MoO2Cl2 adsorbed on a full inhibitor layer of iodoethane (bound by EtI + H* → C2H5* + HI; 4.5 per nm²), less one molecule per cell, on amorphous Al₂O₃ with 7.2×10¹⁴ OH/cm² (1.11 nm² cell) was studied in transition-state theory on optB88-vdW//r2SCAN+rVV10 (remark: not checked against measurements; one patch of a glass that a learned potential made; the slab has a lower form; with estimated vibrations), where its molecular desorption activation energy from the local Arrhenius slope at 400 °C equals 1.05 eV, its base-10 logarithm of the rate constant for desorption of the intact molecule in s⁻¹ at 250 °C equals 7.7, its base-10 logarithm of the rate constant for desorption of the intact molecule in s⁻¹ at 400 °C equals 9.9 and its base-10 logarithm of the rate constant for desorption of the intact molecule in s⁻¹ at 550 °C equals 11.3. Bis(ethylcyclopentadienyl)ruthenium adsorbed on a full inhibitor layer of pyridine (bound by pyridine → C5H4N* + ½ H2; 4.7 per nm²) on bare W(110) (1.48 nm² cell) was studied in transition-state theory on r2SCAN+rVV10 (remark: not checked against measurements; with estimated vibrations), where its molecular desorption activation energy from the local Arrhenius slope at 250 °C equals 0.65 eV, its log10 of the attempt frequency for molecular desorption in s⁻¹ at 250 °C equals 18.2, its base-10 logarithm of the rate constant for desorption of the intact molecule in s⁻¹ at 150 °C equals 10.4, its base-10 logarithm of the rate constant for desorption of the intact molecule in s⁻¹ at 250 °C equals 11.9 and its base-10 logarithm of the rate constant for desorption of the intact molecule in s⁻¹ at 350 °C equals 12.9. HfCl4 adsorbed on a full inhibitor layer of hexafluoroacetylacetone (enol) (bound by Hhfac + NH2* → C5HO2F6* + NH3; 1.7 per nm²) on a-Si₃N₄ surface bearing 4.3 NH₂ groups and 4.3 NH groups per nm² (1.16 nm² cell) was studied in transition-state theory on HSE06-D3(BJ)//r2SCAN+rVV10 (remark: not checked against measurements; one patch of a glass that a learned potential made; the slab has a lower form; with estimated vibrations), where its molecular desorption activation energy from the local Arrhenius slope at 250 °C equals 0.84 eV, its base-10 logarithm of the rate constant for desorption of the intact molecule in s⁻¹ at 150 °C equals 8.8, its base-10 logarithm of the rate constant for desorption of the intact molecule in s⁻¹ at 250 °C equals 10.7 and its base-10 logarithm of the rate constant for desorption of the intact molecule in s⁻¹ at 350 °C equals 12.0. MoCl5 adsorbed on a full inhibitor layer of butylphosphonic acid (bound by BuPO3H2 + OH* → PC4H10O3* + H2O; 3.4 per nm²), less one molecule per cell, on amorphous SiO₂ with 4.1×10¹⁴ OH/cm² (1.45 nm² cell) was studied in transition-state theory on r2SCAN+rVV10 (remark: not checked against measurements; one patch of a glass that a learned potential made; the slab has a lower form; with estimated vibrations), where its molecular desorption activation energy from the local Arrhenius slope at 400 °C equals 1.60 eV, its log10 of the attempt frequency for molecular desorption in s⁻¹ at 400 °C equals 17.6, its base-10 logarithm of the rate constant for desorption of the intact molecule in s⁻¹ at 250 °C equals 2.2, its base-10 logarithm of the rate constant for desorption of the intact molecule in s⁻¹ at 400 °C equals 5.6 and its base-10 logarithm of the rate constant for desorption of the intact molecule in s⁻¹ at 550 °C equals 7.8.